crystal, space group, system, experiment, functional, remark, result
InGaAlP₃, P3m1, biaxially strained by +2.25% in the (112̄0) plane, -, PBE+D3(BJ), -, hole mass (harmonic mean over directions) 0.258 m_e
Cs₂PdBr₃Cl, Amm2, -, -, optB88-vdW, doubtful, hole mass (harmonic mean over directions) 3.896 m_e
Mg₂ZrSnO₆, Fm3̄m, -, -, PBEsol, doubtful, hole mass (harmonic mean over directions) 1.497 m_e
sodium tetrafluoroaurate(III) (NaAuF₄), I4/mcm, -, -, GLLB-SC, doubtful, hole mass (harmonic mean over directions) 2.644 m_e
BaSrZr₂O₆, Amm2, shear strain of +4.5% between the [010] and [001] directions, -, PBEsol, doubtful, hole mass (harmonic mean over directions) 1.772 m_e
GeSnS₂Se₂, -, sheet, -, GLLB-SC, -, hole mass (harmonic mean over directions) 0.470 m_e
Cu2O, Pn-3m, "+2% uniaxial strain along [110], other dimensions held", unstrained Cu2O (Pn-3m): hole mass = 0.58 m_e (cyclotron resonance), LDA, -, "hole mass (harmonic mean over directions) 0.366 m_e; energy relative to the unstrained cell 1.987 meV/atom; uniaxial stress, positive in tension 2.612 GPa"
YSi₂VO₈, I4̄m2, constrained to the InSi₂VO₈ lattice, -, mBJ, doubtful, hole mass (harmonic mean over directions) 1.519 m_e
monoclinic Ga2S3, Cc, -, -, LDA, -, hole mass (harmonic mean over directions) 0.519 m_e
InGa₂Al₃N₆, Cm, -, -, PBE, doubtful, hole mass (harmonic mean over directions) 0.701 m_e
ScAlO3, Cm, -1.6% uniaxial strain along [100], -, PBEsol, doubtful, hole mass (harmonic mean over directions) 1.594 m_e
CsRbSn₂I₆, P4/mmm, -, -, PBE, -, hole mass (harmonic mean over directions) 0.051 m_e
PdPtTe₄O₁₀, P1̄, -, -, LDA, doubtful: the gap is so narrow that the bands may be inverted, hole mass (harmonic mean over directions) 2.395 m_e
h-boron nitride, P6₃/mmc, biaxially strained by -1% in the (0001) plane, -, rev-vdW-DF2, doubtful, hole mass (harmonic mean over directions) 0.919 m_e
RbBSe₃, P2₁/c, biaxially strained by -0.8% in the (100) plane, -, PBE, -, "hole mass (harmonic mean over directions) 1.214 m_e; energy relative to the unstrained cell 0.438 meV/atom; mean in-plane stress, positive in tension -0.311 GPa"
Mg₃Zn₂Cd₃S₈, Pm, -, -, LDA, -, hole mass (harmonic mean over directions) 0.474 m_e
CsAu3O2, P-3m1, -0.75% biaxial strain in the (10-10) plane, -, PBE, -, "hole mass (harmonic mean over directions) 0.626 m_e; energy relative to the unstrained cell 0.229 meV/atom; mean in-plane stress, positive in tension -0.080 GPa"
gallium monosulfide (GaS), -, sheet, -, PW91, -, hole mass (harmonic mean over directions) 3.114 m_e
GeSiO₄, Fmmm, -, -, GLLB-SC, doubtful, hole mass (harmonic mean over directions) 2.179 m_e
cesium scandium double molybdate (CsScMo₂O₈), P3̄m1, "ε_[11̄00] = +1%, uniaxial", -, PBE, doubtful, hole mass (harmonic mean over directions) 3.573 m_e
InGa2AlO6, Cm, +2% biaxial strain in the (010) plane, -, revPBE+D3(BJ), doubtful, hole mass (harmonic mean over directions) 4.713 m_e
alpha-quartz-type carbon dioxide, -, under 2.5 GPa, -, PBE, doubtful, hole mass (harmonic mean over directions) 1.770 m_e
KInSe₂, I4̄2d, "+2% biaxial strain parallel to (001), zero out-of-plane strain", -, PBEsol+D3(BJ), -, hole mass (harmonic mean over directions) 0.633 m_e
PbHgTe₂, R3m, biaxially strained by +3.6% in the (0001) plane, -, LDA, -, hole mass (harmonic mean over directions) 0.445 m_e